Q: What does GW (G₀W₀@PBEsol) give for Sc2O2S (scandium oxysulfide) [P63/mmc]?
A: The theoretical smallest direct gap is 4.174 eV.